- Na3Tl2InO6 (C2/m): r2SCAN meta-GGA volume 13 Å^3/atom
- tetragonal CoPt<sub>6</sub>Ga (P4/mmm): r2SCAN meta-GGA volume 15 Å^3/atom
- cubic VCo (Pm-3m): r2SCAN meta-GGA volume 12 Å^3/atom
- monoclinic In<sub>2</sub>S<sub>5</sub> (C2/c): r2SCAN+rVV10 volume 24 Å^3/atom
- cubic ScPdGa<sub>3</sub> (Pm-3m): r2SCAN meta-GGA volume 17 Å^3/atom
- tetragonal La<sub>2</sub>Te<sub>3</sub> (I-42d): r2SCAN+rVV10 volume 34 Å^3/atom
- trigonal V<sub>6</sub>C<sub>2</sub>N (P-31m): r2SCAN meta-GGA volume 11 Å^3/atom
- Rb4PdSi2O7 (P-1): r2SCAN meta-GGA volume 19 Å^3/atom